Calculated properties

Formula  Symmetry  System  Theory  Remark  Result
Y5AuTe4  I4/m  (001) surface, 12.1 Å film  r²SCAN+SOC  doubtful: it includes the strain energy of another functional's geometry  surface formation energy 0.55 J m⁻²
Ga5PAs3Sb  R3m  Te substituting for As (site 1 of 3), 1 in 12  HSE06  -  calculated largest energy gap near the Fermi level 0.464 eV; calculated electronic gap between occupied and empty levels 0.000 eV
thallium hexafluorogermanate (Tl2GeF6)  P-3m1  (11-20) facet, d_slab = 5.8 Å  LDA  -  IP 7.57 eV
Sr2Mg4SnGe3  P-4m2  -  rev-vdW-DF2  -  near-Fermi-level density of states (DOS, window half-width ≈ 0.4 eV) 0.220 states/eV per atom